[HSE06] BiLi7O6 [No. 146]: calculated bandgap = 3.8 eV